Simulation summary

formula, space group, case, theory, result
hexagonal pentamolybdenum trisilicide (Mo5Si3), P63/mcm, "ε = -3% along [0001], all other strain components zero", MACE-MPA-0 (machine-learned potential), "strain energy per atom 19.26 meV atom⁻¹; uniaxial stress (+ tensile, − compressive) -15.44 GPa"
In3TeSeS, Cm, at 1.5 GPa, r²SCAN+D3(BJ), longest In–X distance (X = first-shell neighbor) 2.814 Å; relative change in volume ΔV/V0 -5.863 %